DFT results

Task: estimate the DFT (r2SCAN) result for Si dangling bond back-bonded to two Si and one O near the HfO2/Si(001) interface (0.4 Å into the Si from interface 1, the upper (001) face of Si against HfO2, total charge +1, reaction: Si-H + H on an anion → bare Si + H2) (remark: one path at one site in one model; the end was held apart, and is no minimum; a doubtful saddle; no saddle lies above both ends; more than one step, with one saddle converged; only H's modes are counted; the same calculation in HSE06 missed its lab check).
Answer: ZPE correction to the forward barrier (H) -0.167 eV, change in forward barrier height due to zero-point energy, deuterated -0.118 eV, ΔE_ZPE,rev (H) 0.000 eV, ΔE_ZPE,rev (D) 0.000 eV, ZPE correction to ΔE_rxn with ordinary hydrogen (protium) -0.167 eV and ZPE correction to the reaction energy (D) -0.118 eV